Calculated properties

Within PBEsol, a substitutional Pt atom (PtC) in cubic diamond (C) (charge +2) (remark: from a small supercell, whose images affect the defect strongly) is found to have an on-site IFC of Pt (isotropic) of 46.6 eV/Å².
Within PBEsol, Pt on C's site in 4H-SiC [P63mc] (4H polytype, quasi-cubic (k) C site, neutral) (remark: from a small supercell, whose images affect the defect strongly) is found to have an on-site force constant of Pt along the softest direction of 19.1 eV/Å², an intermediate principal value of the onsite force-constant tensor Φ_ii of the platinum atom of 19.2 eV/Å² and an on-site force constant of Pt along the stiffest direction of 26.0 eV/Å².
Within r2SCAN, Pt incorporated on the Al sublattice (PtAl) in 2H-AlN (charge -3, Pt relaxed off the site) is found to have an on-site force constant of Pt along the softest direction of 4.7 eV/Å², an intermediate principal value of the onsite force-constant tensor Φ_ii of the platinum atom of 11.3 eV/Å² and an on-site force constant of Pt along the stiffest direction of 18.7 eV/Å².
Within PBEsol, Pt on Mg's site in MgO [Fm-3m] (neutral, 2 unpaired electrons) is found to have an on-site IFC of Pt (isotropic) of 15.2 eV/Å².
Pt on Ga's site in wurtzite GaN [P63mc] (neutral, 3 unpaired electrons) was studied in PBEsol, where its on-site force constant of Pt along the softest direction equals 9.1 eV/Å², its intermediate principal value of the onsite force-constant tensor Φ_ii of the platinum atom equals 9.1 eV/Å² and its on-site force constant of Pt along the stiffest direction equals 10.6 eV/Å².
Within PBEsol, Pt incorporated on the Ge sublattice (PtGe) in zinc-blende GeSi (ordered model, neutral) (remark: rough, as its electronic state depends on the k-points; rough, as an atom is too loosely held to be harmonic; the force constants are rough) is found to have an on-site force constant of Pt along the softest direction of 13.3 eV/Å², an intermediate principal value of the onsite force-constant tensor Φ_ii of the platinum atom of 13.3 eV/Å² and an on-site force constant of Pt along the stiffest direction of 18.8 eV/Å².
Within PBEsol, Pt incorporated on the Ga sublattice (PtGa) in beta-Ga₂O₃ (octahedral Ga site, charge +1) is found to have an on-site force constant of Pt along the softest direction of 39.9 eV/Å², an intermediate principal value of the onsite force-constant tensor Φ_ii of the platinum atom of 48.1 eV/Å² and an on-site force constant of Pt along the stiffest direction of 51.3 eV/Å².